Simulation summary

We ran LAK ΔSCF on r2SCAN geometries on an O atom (bonded to 3 Hf at 2.04 to 2.24 Å; 4.7 Å into the monoclinic HfO2(001) from the electrode's outer plane) in a stack of monoclinic HfO2(001) between Ti3AlC(001) electrodes (remark: atoms' shifts narrowly missed their lab check; one small model of the interface; the stack's own moments are left out; the oxide's binding energies are probably too high) and found that its XPS binding energy of O 1s with respect to the Fermi level, calibrated to a single experimental line is 531.59 eV. When the reaction Si-O + H2O → Si-OH + H-O of one molecule with one Si-O bond in amorphous Y2Si2O7 (at one 1.57 Å bond picked for a low transition state, with the attacked Si bonded to 4 O, and the leaving O to 1 Si and 1 Y at an angle of 139° to the bond) is calculated with rev-vdW-DF2 on r2SCAN+rVV10 geometries (remark: barely checked against measurements; a learned potential made the glass; other bonds change too; probably about 0.2 eV too low, to judge by coupled cluster on molecules; the search is unsure in glasses with a metal; the highest of 2 saddles; includes the molecule's move from another atom, where it may react more easily; the attacked bond doesn't fully break; a higher saddle may lie on the way), the activation energy relative to the molecule's lowest-energy state next to the bond is 0.97 eV. We ran DFT (LDA) on magnesium- and tantalum-codoped wurtzite AlN, with 25% and 12.5% of cation sites occupied, respectively ((0001) film, εxx = εyy = 0%, single SQS cell (Al₃₀Mg₁₂Ta₆N₄₈), single ferroelectric domain) (remark: not checked against measurements) and found that its elastic stiffness constant C11 is 301 GPa, its elastic stiffness constant C12 is 135 GPa, its elastic stiffness constant C13 is 118 GPa, its elastic stiffness constant C33 is 216 GPa and its elastic stiffness constant C44 is 90 GPa. We ran HSE06-D3(BJ)//r2SCAN+rVV10 on the reaction Hf(MeCp)2Me2 → Hf(MeCp)2Me* + Me* (Hf(MeCp)2Me2 = dimethylbis(methylcyclopentadienyl)hafnium) on hydroxylated m-ZrO₂(-111) slab carrying 4.5 bridging OH per nm² (simulation cell cross-section 1.33 nm²) (remark: not checked against measurements) and found that its annealed-surface reaction energy, separated reactants to adsorbed products is -1.70 eV. When the reaction [C3H9OSi]* + Hf(NMe2)4 → NMe2* + [C3H9OSi]Hf(NMe2)3* (Hf(NMe2)4 = tetrakis(dimethylamido)hafnium) at a full inhibitor layer of methoxytrimethylsilane (bound by SiMe3(OMe) → SiC4H11O* + ½ H2; 2.5 per nm²) on bare Ru(0001) slab (simulation cell cross-section 1.57 nm²) is calculated with optB88-vdW//r2SCAN+rVV10 (remark: not checked against measurements; from a constrained structure, not a true saddle), the energy of the transition state with respect to the separated reactants is 0.52 eV and the surface reaction barrier starting from the adsorbed state is 1.41 eV. When gaseous TiCl3(StBu)⁻ (doublet, anion of: (tert-butanethiolato)trichlorotitanium) is calculated with ωB97X-D3(BJ), the centre-to-ligand Ti–Cl distance is 2.289 angstrom, the Ti–S distance is 2.308 angstrom, the θ_min(Cl–Ti–Cl) is 108 °, the largest Cl–Ti–Cl bond angle is 115 °, the smallest angle subtended at titanium by its chlorine and sulfur neighbours is 104 ° and the largest ∠Cl–Ti–S is 110 °. We ran DFT-r2SCAN on an In atom (neighbours O at 2.12, 2.16, 2.17, 2.25, 2.38 and 2.39 Å; nearest metal Zn at 3.20 Å; 4.92 Å from the defect) at an O vacancy (charge +1; the missing O was bonded to 1 Ga and 3 Zn; nearest metals Zn at 1.8 Å, Zn at 1.9 Å, Zn at 2.6 Å, Ga at 3.0 Å and In at 3.4 Å) in amorphous InGaZnO₄ (a-InGaZnO₄) (remark: not checked against measurements; a learned potential made the glass; this method's Ga and In couplings were 30 to 70% too small in two measured radicals; the isotropic part lacks core polarization; this form is never the stable one in HSE06) and found that its isotropic hyperfine constant A_iso of ¹¹⁵In is 63.4 MHz, its weakest principal hyperfine coupling to the indium-115 nucleus is 62.9 MHz, its middle eigenvalue of the In-115 hyperfine matrix (ordered by magnitude) is 63.1 MHz and its ¹¹⁵In hyperfine coupling tensor principal component (largest in magnitude) is 64.2 MHz. When gaseous Si(CF3)F2 (name: difluoro(trifluoromethyl)silicon) is calculated with PBE0-D3(BJ)//ωB97X-D3(BJ) (remark: this method's mean absolute error is over its lab check's limit), the adiabatic electron affinity Eea is 2.54 eV. When an isolated Ni adatom on single-layer WSe₂ is calculated with DFT-PBEsol (remark: the same calculation in r2SCAN+rVV10 missed its lab check on metal adatoms), the adsorption energy relative to the free atom (negative = bound) is -3.388 eV. We ran ωB97M-V/SMD//B3LYP-D4 with no outer waters on the [ZrCl(OH)₂(H₂O)₃]⁺ cation in water (distorted octahedral singlet complex) and found that its IAO partial charge of Zr is 1.65 e, its chlorine ligand partial charge from intrinsic atomic orbital analysis is -0.51 e, its average IAO charge per hydroxide ligand is -0.37 e, its ⟨q_IAO⟩ of the H₂O ligands is 0.20 e and its IAO partial charge of the most positively charged hydrogen atom is 0.449 e. When the gas-phase dissociative electron attachment e⁻ + GeMe3(NC4H8) → GeMe3⁻ + NC4H8 (ligand: pyrrolidino) is calculated with ωB97M-V//ωB97X-D3(BJ) (remark: not checked against measurements), the Eth (thermochemical, 0 K) is 2.00 eV. When gaseous Si(CH2SiMe3)F2 (name: difluoro(trimethylsilylmethyl)silicon) is calculated with ωB97M-V//ωB97X-D3(BJ) (remark: not checked against measurements), the adiabatic IP (cation undergoes rearrangement) is 5.38 eV. We ran r2SCAN+rVV10 on Na adatom on free-standing 1H-WS₂ monolayer with a W monovacancy (adatom at its adsorption site, supercell with 80 sheet atoms) and found that its highest occupied molecular orbital (HOMO) energy with respect to the vacuum on the atom's side of the sheet is -4.77 eV and its E_LUMO − E_vac (atom side) is -4.46 eV. When P at the O position in alpha-gallium(III) oxide (R-3c) is calculated with r2SCAN with HSE06 band edges (remark: this method missed its lab check on levels), the no-phonon line energy for hole trapping by the defect in charge state -1 is 3.12 eV, the reorganization energy for hole capture by the q = -1 defect is 0.89 eV, the average phonon energy ⟨ħω⟩ for hole trapping at a defect of charge -1 is 61 meV, the lower-bound Huang-Rhys factor for capture of a hole by the defect with charge -1 is 14.5, the crossing-point barrier for nonradiative multiphonon hole capture by the center in charge state -1 is 1.40 eV and the emission linewidth at room temperature for hole capture by the -1 charge state is 0.60 eV. We ran r2SCAN+rVV10 on the reaction N-H* + Si2Cl6 → N-Si(SiCl3)Cl2* + HCl (first ligand exchange; SiCl3 = trichlorosilyl) on α-cristobalite SiO2(101) with 4.9 NH2 per nm² (1.63 nm² cell) (remark: not checked against measurements; the surface is metastable, as it has a lower form) and found that its reactant adsorption energy (negative if bound) is -0.92 eV, its ΔE_rxn from the separated reactants to the separated products is -0.24 eV, its E_rxn at the most stable site found (separated products vs. separated reactants) is -0.34 eV, its reaction energy ΔE, separated reactants → adsorbed products (before desorption) is -0.78 eV and its desorption energy of the gaseous product is 0.55 eV. We ran RPBE + harmonic transition-state theory on rescaled rev-vdW-DF2 geometries and vibrations on outward diffusion of H at the Ni-terminated δ-Ni2Si(100) surface (axes b < a < c, 1.9 H atoms/nm², from its most stable site 2.15 to 4.3 Å deep to that up to 2.15 Å deep, no tunneling) (remark: not checked against measurements) and found that its log10 k (k in s⁻¹) at 200 °C is 9.4, its log10 k (k in s⁻¹) at 300 °C is 10.0 and its log10 k (k in s⁻¹) at 400 °C is 10.5. We ran r2SCAN-D4//PBE0-D3(BJ) on the gas-phase reaction WCl5 + NH3 → WCl4(NH2) + HCl (remark: not checked against measurements; spin-orbit coupling is treated only roughly; the barrier from the reactants' complex may be much higher) and found that its apparent enthalpy barrier of the single step at 298 K, relative to infinitely separated reactants is 10.0 kJ/mol. When the jump of one host Cu atom into a neighboring Cu vacancy in Cu (Fm-3m) (2.53 Å jump with fractional vector 0, 0.5, 0.5) is calculated with RPBE (remark: not checked against measurements), the saddle-point energy relative to the initial state is 0.67 eV. We ran scalar-relativistic r2SCAN on a neutral Be atom interacting with a second neutral Be atom in vacuum (lowest-lying state found, measured from the free-atom dissociation limit) (remark: not checked against measurements) and found that its interaction energy ΔE_int at 2 Å is -0.330 eV and its interaction energy ΔE_int at 2.2 Å is -0.527 eV. We ran PBEsol ΔSCF on HSE06 geometries on a Si atom (bonded to 3 O at 1.63 to 1.64 Å and 1 Si at 2.43 Å; 1.4 Å into the amorphous SiO2 from the interface) in a stack of SiO₂-covered Si(001) strained by 1.5% in biaxial compression (remark: atoms' shifts narrowly missed their lab check; one small model of the interface; the frozen core made Si's shifts 12% too large in test molecules; includes this model's interface dipole) and found that its EB − ⟨EB⟩ for Si 2p (average taken inside the Si layer) is 2.85 eV, its initial-state shift ΔEB of the Si 2p level relative to its mean in the interior of the silicon is 1.68 eV and its final-state part of the Si 2p CLS (vs. Si interior mean) is 1.17 eV. We ran HISS on the Ir interstitial in corundum (aluminum oxide) (M_tot = 0 μ_B at q = +3, M_tot = 1 μ_B at q = +2, metastable state at q = +2) (remark: the same atoms are lower as another defect) and found that its ΔQ (+3/+2) is 2.00 amu^½ Å and its max. atomic displacement, +3/+2 is 0.23 angstrom. We ran CCSD(T)//ωB97X-D3(BJ) on the gas-phase DEA pathway of SiCl₃(NH₃) with SiCl₃⁻ as the ionic fragment and NH₃ as the neutral fragment (remark: not checked against measurements) and found that its Eth (thermochemical, 0 K) is -2.65 eV. We ran optB88-vdW//PBE0-D3(BJ) on the gas-phase reaction PhMe → cyclo[C(CH2)CHCHCHCHCH] + H and found that its reaction enthalpy ΔrH at T = 298 K is 363.0 kJ/mol. When HCN on CH/Ir(111) at a precoverage of 5.8 CH/nm² (cell cross-section 1.03 nm^2) is calculated with optB88-vdW//rev-vdW-DF2 (remark: the same calculation in rev-vdW-DF2 missed its lab check on clean surfaces), the adsorption energy E_ads (negative = bound) is -0.90 eV and the coverage-induced change in adsorption energy from the clean surface (positive if weaker) is 0.38 eV. When one In atom on free-standing monolayer 1H-MoS2 with two neighbouring empty S columns (at the transition state for passing through) is calculated with r2SCAN+rVV10, the distance from the sheet's mid-plane is 0.00 angstrom, the atoms-in-molecules (AIM) charge on In is 0.56 e, the atomic moment of indium by Hirshfeld analysis is 0.07 μB, the spin moment of the whole cell (N↑ − N↓) is 1 μB, the minimum In–Mo distance is 2.43 angstrom and the E_def(sheet) is 2.46 eV. We ran B2GP-PLYP-D3(BJ)//ωB97X-D3(BJ) on the gas-phase dissociation Mo(EtCp)(CO)(NO) → Mo(CO)(NO) + EtCp (remark: not checked against measurements; the double hybrid and the other functionals disagree; a ground state's spin is unsure; spin-contaminated) and found that its D_0 is 5.69 eV. When rutile TiO2 with 2 P for Ti and 2 N for O in 8 formula units (lowest arrangement found, stress-free, space group C2) is calculated with DFT-PBEsol (remark: not checked against measurements; the rutile cell is partly reconstructed), the lowest optical phonon frequency ω(Γ) for the 24-atom cell with no LO-TO correction is 122 1/cm and the highest long-wavelength optical phonon frequency (24-atom cell, no longitudinal-transverse splitting) is 1096 1/cm. When the electron-impact fragmentation of S(O)H gas into the cation SO⁺ and the atomic anion H⁻ is calculated with PBE0-D3(BJ)//ωB97X-D3(BJ) (remark: not checked against measurements), the Eth (thermochemical, 0 K) is 12.38 eV. We ran r2SCAN+rVV10 with HSE06 band edges + a polaron self-interaction correction on Gd at the Ge position in cristobalite-like germanium diselenide (I-42d) (remark: not converged with the cell's size; a charge may not be stable; this method missed its lab check on levels) and found that its ZPL of the conduction-band-to-defect transition (initial charge state 0) is 1.78 eV, its dFC (electron capture, initial charge state 0) is 0.51 eV, its average phonon energy for electron capture in charge state 0 is 21 meV, its classical nonradiative multiphonon (NMP) barrier for electron capture in charge state 0 is 0.79 eV and its free-to-bound emission linewidth at room temperature (electron capture in charge state 0) is 0.39 eV. We ran LAK with a full core hole on r2SCAN geometries on an O atom (neighbours Zn at 1.88 Å (which has 4 O), Zn at 1.91 Å (4 O), Zn at 1.96 Å (4 O)) in amorphous In-Zn oxide (In:Zn = 1:3) (defect-free, quenched sample 1, 1 eV broadening, energy scale calibrated to ZnO's measured peak) (remark: such values missed their lab check; a learned potential made the glass) and found that its O K-edge absorption threshold (taken at a cross-section of 0.25 Mb) is 531.55 eV, its normalized first moment of the O K-edge XAS spectrum over 528–548 eV is 538.69 eV, its E_peak (O K-edge XAS, peak 1 of 2) is 533.8 eV and its O K-edge NEXAFS peak energy (2nd peak out of 2) is 537.1 eV. We ran r2SCAN+rVV10 on anatase TiO2 with 1 Ca for Ti and 1 O vacancy in 16 formula units (lowest arrangement found, stress-free, space group Pm, the ideal anatase cell's axes a ≤ b) (remark: not checked against measurements; functionals give different space groups) and found that its a is 3.777 angstrom, its b-axis lattice constant is 3.789 angstrom, its c-axis lattice constant is 9.792 angstrom, its unit-cell volume per formula unit (V/Z) is 35.03 Å³ and its largest deviation of α, β or γ from 90° is 0.1 °. We ran ωB97M-V//ωB97X-D3(BJ) on the gas-phase dissociative ionization e⁻ + Rh(PMe3) → Rh⁺ + PMe3 + 2 e⁻ (remark: not checked against measurements; unsure, as CCSD(T) disagrees; an atom's spin-orbit lowering may be too small) and found that its Eth (thermochemical, 0 K) is 9.33 eV.